Simulation summary

tetragonal La4Ni3O10, neutral oxygen-site vacancy (VO), O-rich chemical potentials / r²SCAN / defect formation energy: 2.08 eV
Zn2Mo3O8 (#186), neutral molybdenum-site vacancy (VMo), Mo-rich chemical potentials / r²SCAN / defect formation energy: 4.02 eV
Tl2BaO2 (#166), neutral oxygen-site vacancy (VO), O-rich chemical potentials / r2SCAN+rVV10 / defect formation energy: 4.19 eV
SrAgP (P63/mmc), neutral Ag vacancy, Ag-rich / r²SCAN / defect formation energy: 0.00 eV
corundum-type Ga2O3, neutral oxygen-site vacancy (VO), O-rich chemical potentials / r²SCAN / defect formation energy: 5.25 eV
Mn4Co3 (#148), neutral manganese-site vacancy (VMn), Mn-rich chemical potentials / r²SCAN / defect formation energy: 2.85 eV
Mg3TeSe2 (#9), neutral tellurium-site vacancy (VTe), Te-rich chemical potentials / r2SCAN+rVV10 / defect formation energy: 3.86 eV
AgCd2GaSe4 (#8), neutral selenium-site vacancy (VSe), Se-rich chemical potentials / r2SCAN+rVV10 / defect formation energy: 1.53 eV